Calculated properties

We ran OFR2 on ordered SnZr$_{0.5}$Ti$_{0.5}$S$_2$Se$_2$ (P-1, No. 2) and found that its density of states within about 0.4 eV of the Fermi level is 0.211 states/eV per atom.
When Pb substituting for Pt (11-fold site) in Pt2Ge (P31m) (1 in 18) is calculated with r2SCAN+SOC (remark: doubtful: it includes the strain energy of another functional's geometry), the substitution energy is 1.6 eV.